DFT results

compound	space group	system	functional	remark	result
amorphous Si₃₀B₈O₇₂ (borosilicate glass, 4 B : 15 Si)	-	reaction B-O + NH3 → B-NH2 + H-O of one molecule with one B-O bond, at one 1.36 Å bond picked as typical, with the attacked B bonded to 3 O, and the leaving O to 1 B and 1 Si at an angle of 125° to the bond	PBE0-D3(BJ) on r2SCAN+rVV10 geometries	the same calculation in r2SCAN+rVV10 missed its lab check on reaction energies; the glass is a bond-switching model	ΔEr with respect to the isolated gas molecule and the empty glass host (exothermic if < 0) 0.16 eV
oxygen adatom on the (211) surface of iridium	-	-	RPBE//rev-vdW-DF2	the same calculation in rev-vdW-DF2 missed its lab check	formation energy with H₂O(g) and H₂(g) as reference states 0.08 eV
gas-phase reaction Ge2H6 + NH3 → GeH2(GeH3)(NH2) + H2	-	-	ωB97M(2)//PBE0-D3(BJ)	not checked against measurements; the barrier from the reactants' complex may be much higher	one-step enthalpic barrier at 298 K, measured from the isolated reactants 205.9 kJ/mol
splitting of a free RuH(CO) molecule into neutral Ru(CO) and H fragments	-	-	PBE0-D3(BJ)//ωB97X-D3(BJ)	not checked against measurements	bond dissociation energy D_0 2.71 eV
fragmentation of adsorbed SiBrCH₃ into CH₃ and SiBr adspecies on Si-terminated Mo₃Si(110)	-	-	rev-vdW-DF2	not checked against measurements	reaction energy at infinite separation of the adsorbed species 0.31 eV
thermal ALD of CuAl2 on Al-terminated θ-CuAl2(001) from Cu(hfac)2, then Al(CH3)3, then H2	-	doses: 10 Pa for 2 s then 100 Pa for 10 s then 100 Pa for 10 s, with 5 s purges, hfac: hexafluoroacetylacetonate	a mean-field microkinetic model on RPBE//rev-vdW-DF2 (worse than guessing on published processes)	this model missed its lab check; the precursor already loosens a ligand as it lands; the model has no sink for the precursor's carbon, so any that stays limits growth; saturation is unsure, as dense layers rebuild the surface; no growth of CuAl2, with solid Al2O3 favoured; that may be false, as this functional puts deposition too far uphill; the co-reactant alone keeps depositing its own metal; not yet steady	net growth per cycle (GPC) of Al at 400 °C 0.027 atoms/nm²; net growth per cycle (GPC) of Cu at 400 °C 0.012 atoms/nm²
amorphous Al₂O₃ with 7.2 OH per 100 Å² of surface	-	reaction [CH3O3S]* + MoCl5 → Cl* + [CH3O3S]MoCl4 at a full inhibitor layer of methanesulfonic acid (bound by MeSO3H + OH* → CH3SO3* + H2O; 3.6 per nm²), 1.11 nm² cell, gas at 10 Pa	transition-state theory on HSE06-D3(BJ)//r2SCAN+rVV10	not checked against measurements; from a constrained structure, not a true saddle; in the adsorbed product the ligand only bridges to the surface; one patch of a glass that a learned potential made; the slab has a lower form; the true top may be higher; with estimated vibrations	log10 of the net rate per site in s⁻¹ at 250 °C, ignoring competing reactions -4.8; log10 of the net rate per site in s⁻¹ at 400 °C, ignoring competing reactions -4.2; log10 of the net rate per site in s⁻¹ at 550 °C, ignoring competing reactions -3.9
m-hafnia	-	H interstitial defect (Hᵢ), net spin 0 μB at charge +1 and 1 μB at charge 0, in a metastable form at charge 0	HISS	one charge is never the lowest (negative U); the host also self-traps holes; such values missed their lab check	photoluminescence linewidth at 0 K for recombination of a valence-band hole with the defect in charge state 0 0.56 eV
W2CoB2	Immm	-	HSE06	not checked against measurements; this method has a lower state, which isn't used	(ρ₀λ)_a, constant mean free path 11.4 ×10⁻¹⁶ Ω m²; resistivity–mean free path product for transport along b, constant-λ approximation 7.42 ×10⁻¹⁶ Ω m²; c-axis ρ₀λ figure of merit in the constant-mean-free-path approximation 14.6 ×10⁻¹⁶ Ω m²; orientation-averaged ρ₀λ figure of merit in the constant-mean-free-path approximation 10.3 ×10⁻¹⁶ Ω m²
TiSi(210) surface reaction SiH₂Br* → SiH₂* + Br* (Si-terminated slab, cell edges b < c < a)	-	-	r2SCAN+rVV10//rev-vdW-DF2	not checked against measurements	reaction energy at infinite separation of the adsorbed species -0.14 eV
amorphous In-Zn oxide (In:Zn = 1:3)	-	O atom (bonded to 1 In and 3 Zn; 3.85 Å from the defect) at interstitial H (charge -1; as a hydroxyl; nearest metals Zn at 2.4 Å, Zn at 2.5 Å, Zn at 2.6 Å, Zn at 2.6 Å and Zn at 2.7 Å)	r2SCAN	not checked against measurements; a learned potential made the glass; it may ionize in a larger cell; metals trap two of the electrons, and in HSE06 such forms are almost never as stable as charge +1; without the cell's charged background, about 0.2 eV higher per unit of positive charge; with the core hole its sign may differ	initial-state chemical shift of the O 1s binding energy from its mean in the defect-free film 0.57 eV; O 1s binding energy shift without final-state effects, relative to the same atom in the absence of the defect 0.03 eV
gas-phase reaction HfI4 + cyclo[NHSiH2NHSiH2] → Hf(cyclo[NSiH2NHSiH2])I3 + HI	-	second reactant: a molecular model of a silazane ring of two Si; surface modeled: silicon nitride	ωB97X-D3(BJ)	-	Hf–I bond distance (reacting bond, first reactant) 2.64 Å; MBO(Hf–I) for the reacting bond in the first reactant 1.26; Hirshfeld atomic charge on hafnium in reactant 1 0.39 e
cobalt cluster (n = 6) on a bare RuO₂(110) substrate	-	lowest form found, unreacted with the surface	RPBE	the same calculation in r2SCAN+rVV10 missed its lab check; the slab's magnetism may be an artefact	energy gain per atom on clustering of isolated adatoms (positive if clustering is favourable) 0.39 eV; energy required to detach a single atom from the cluster onto the bare surface as an isolated adatom 0.09 eV; energy per metal atom referenced to the bulk phase of the metal 1.00 eV; cohesive energy per atom of the adsorbed cluster, including its bonding to the surface, vs. free atoms (positive = bound) 3.35 eV
Al(CH₃)₃* → Al(CH₃)₂* + CH₃* on Mo(110) with 7.1 CH₃/nm² preadsorbed	-	1.12 nm² cell	RPBE//rev-vdW-DF2	the layer rearranges into a higher form than its reference, and a lower one may exist; getting through the layer probably has a higher barrier	apparent activation energy relative to the gas-phase reactant 2.20 eV
single Ni atom on unsupported pristine trigonal-prismatic (1H) monolayer MoS₂ at 6% equibiaxial tensile strain	-	where it lands	r2SCAN+rVV10	this method missed its lab check	distance from the sheet's mid-plane 1.81 Å
substitutional fluorine impurity (F_O) in amorphous InGaZnO₄	-	at an O site originally bonded to Ga at 1.92 Å, Zn at 1.94 Å, Zn at 1.99 Å, Zn at 2.06 Å	HSE06	a learned potential made the glass; not checked against measurements; one site in one model	charge-state transition level (+1/-1) under the CBM -0.77 eV
B substituting for one Si atom at a depth of 1.4 Å in Si-terminated NiSi₂(111)	-	-	RPBE on rescaled rev-vdW-DF2 geometries	the same calculation in rev-vdW-DF2 missed its lab check on pure metals	E_form(B_Si) with respect to BH₃(g) − 3/2 H₂(g) and solid Si 0.69 eV; segregation energy E_seg with respect to the same type of site at a depth of 4.6 Å (negative if this site is favoured) -0.03 eV
gaseous C2N2	-	name: cyanogen	ωB97M-V//ωB97X-D3(BJ)	not checked against measurements	first VDE of the corresponding monoanion 0.74 eV
clean Si(001)-2×1	-	reaction BH3(g) → BH2* + H* (dissociative adsorption; BH2 goes to the Ge atom and H to the Si atom) at the two atoms of one dimer (bare Si and bare Ge), 2.36 nm² cell	r2SCAN+rVV10	-	ZPE contribution to the surface reaction barrier Ea, referenced to the adsorbed reactant -0.05 eV; difference in zero-point energy between the transition state and the separated reactants 0.06 eV; ΔE_ZPE of adsorption, prior to reaction 0.11 eV
F_O in amorphous In-Ga-Zn-O (In:Ga:Zn = 3:2:1)	-	charge +1, as a fluoride ion, with F bonded to Ga at 1.92 Å, In at 2.39 Å, In at 2.42 Å	r2SCAN	a learned potential made the glass	highest harmonic vibrational frequency of the defect atoms (host fixed) 405 cm^-1; Bader charge of that F -0.81 e
the reaction cyclo[C(CHCH2)CHCHCHCHCH]* → cyclo[C(CHCH)CHCHCHCHCH]* + H* on Ru(10-15)	-	-	r2SCAN+rVV10//rev-vdW-DF2	not checked against measurements	reaction energy at infinite separation of the adsorbed species -0.20 eV
amorphous phase of In-Ga-Zn-O with 10:1:1 cation stoichiometry	-	O atom (bonded to 3 In and 1 Zn; 3.09 Å from the defect) at interstitial H (charge -1; as H on metal; nearest metals Zn at 1.8 Å, In at 2.0 Å, In at 2.1 Å, Zn at 3.2 Å and In at 3.3 Å)	HSE06 on r2SCAN geometries	such values missed their lab check; a learned potential made the glass; usually not the lowest form at this charge	C_Q (e²qQ/h) of ¹⁷O -1.52 MHz
oxidative attack of peracetic acid on the Ge–Si bond of GeH(SiH₃)(OH)–SiH₃ (a cluster mimicking SiGe) in aqueous medium	-	3 further explicit waters, etchant at 1 mol/L, multistep oxidation	B3LYP-D4/C-PCM	this method missed its lab check; ωB97M-V's barriers for Ge and SiGe are far above those from measured etch rates	G(top) − G(bottom) at 25 °C for the two points that set the ωB97M-V barrier 66.4 kJ/mol
gaseous W(PF3)3	-	name: tris(trifluorophosphine)tungsten	binary-encounter-Bethe (BEB) theory on Hartree-Fock orbitals with an ωB97M-V threshold	not checked against measurements; Hartree-Fock's electronic state may differ from DFT's	peak total electron-impact ionisation cross-section 20.6 Å²; electron ionization (EI) cross-section peak energy 101 eV